Formula & Space group & Case & Theory & Remark & Result \\
\hline
Sn$_4$Ge$_3$(001) slab & C2/m & 12.3 Å thick film & PBE & - & vacuum work function 4.16 eV \\
α-ZnCl$_2$(110) slab & - & 5.8 Å thick film & PBE+D3 & - & calculated lowest direct band-gap energy E$_{dir}$ 4.356 eV \\
WReS2TeSe & Pm & - & r²SCAN+rVV10 & doubtful: it includes the strain energy of another functional's geometry & mixing energy relative to WReS$_2$Se$_2$ and WReS$_2$Te$_2$ in the Pm structure -2.041 meV atom⁻¹ \\
HfTe$_2$(001) slab & Fd$\bar{3}$m & 14.1 Å thick film & r2SCAN & - & conduction band minimum below the vacuum level 5.08 eV \\
Bi$_2$InSbTe$_6$ & Pm & freestanding sheet, number of layers: 1 & RPBE+D3 & doubtful & conduction band minimum below the vacuum level 4.62 eV \\
PbSiGe$_2$(11$\bar{2}$0) slab & R3m & 12.7 Å thick film & PBE & - & specific surface energy 0.54 J/m² \\
AuCu3-type YSn$_3$ & - & - & r2SCAN & - & density of states within about 0.4 eV of the Fermi energy 0.468 states/eV per atom \\
La$_3$Pd$_3$As$_4$ & I$\bar{4}$3d & Zn replacing Pd, with 8.33% zinc & optB88-vdW & - & density of states within about 0.4 eV of the Fermi energy 0.696 states/eV per atom \\
MoSSe & Cm & - & PET-OMAD-S (machine-learned potential) & doubtful: it includes the strain energy of another functional's geometry & formation energy -0.84 eV/atom \\
Ti$_3$CN$_2$ & C2/m & neutral vacant Ti site (site 3 of 4), 36 atoms per supercell & r2SCAN & - & mean outward NN displacement Δr around the defect 0.069 angstrom; max. displacement of host atoms 0.106 angstrom \\
GaAl2Sb3 & P3m1 & Si substituting for Sb (next to 1 Al and 3 Ga), 1 in 12 & r2SCAN & - & a 4.321 angstrom; unit cell dimension c 10.65 angstrom; average distance from the dopant site to its 4 nearest neighbors 2.452 angstrom; lattice volume change on a per-atom basis -2.173 % \\
NaSnN(11$\bar{2}$0) slab & P6$_3$mc & 8.3 Å thick film & PET-MAD-S 1.6+D3(BJ) (machine-learned potential) & - & specific surface energy 1.01 J/m² \\